Task: estimate the r2SCAN meta-GGA result for TaMo₇ [C2/m] (P = 4 GPa).
Answer: volume 16 Å³ per atom